formation of Ir(NH2)2Cl3 from IrCl3 and N2H4 by gas-phase oxidative addition | ωB97M-V//ωB97X-D3(BJ) | Eckart tunneling factor at the highest transition state (100 °C, triplet path): 1 | Eckart tunneling factor at the highest transition state (200 °C, triplet path): 1 | Eckart tunneling factor at the highest transition state (300 °C, triplet path): 1 | Eckart tunneling factor at the highest transition state (400 °C, triplet path): 1
Mg_Ru substitutional defect in amorphous Ru$_{50}$Ti$_{50}$, average over sites | RPBE on r2SCAN geometries (remark: not checked against measurements; a learned potential made the glass) | substitution energy (against bulk Mg and bulk Ru): 0.92 eV
adsorbate-free W(110), surface W atom (bonded to H and 10 W, and to C of the adsorbate; level with the adsorbate-free surface's top heavy atom; one of 2 alike) beside intact adsorbed (2,4-dimethylpentadienyl)(ethylcyclopentadienyl)ruthenium, at a coverage of 0.88/nm² | PBEsol ΔSCF on r2SCAN+rVV10 geometries (remark: its lab check passed, but had no case like this; partly dissociated, with a bond stretched by over 18%) | core-level W 4f7/2 binding energy (from the Fermi level, calibrated to one measured line): 31.29 eV | core-level W 4f7/2 binding-energy shift (relative to the substrate's own line): -0.10 eV
am-In$_{2}$O$_{3}$, In atom (bonded to 5 O; to 6 O without the defect; 3.42 Å from the defect) at an O vacancy (charge +2; the missing O was bonded to 3 In; nearest metals In at 2.2 Å, In at 2.3 Å, In at 2.4 Å, In at 3.1 Å and In at 3.2 Å) | HSE06 on r2SCAN geometries (remark: such values missed their lab check, which had only other elements; a learned potential made the glass) | quadrupole coupling C_Q of ¹¹⁵In: 299 MHz